First-principles data

formula	space group	case	method	result
palladium silicide (Pd2Si)	No. 157	Si-site As (site 2 of 2), 1 in 9	r²SCAN	lattice constant a 6.499 angstrom; length of lattice vector c 3.511 angstrom; avg. dopant–NN distance (9 neighbors) 2.663 angstrom; per-atom volume change ΔV/V0 1.094 %
ZrNi6Al	No. 123	neutral Ni vacancy (next to 4 Al and 8 Ni), 32-atom cell, from the pure elements	r²SCAN	defect formation energy 1.75 eV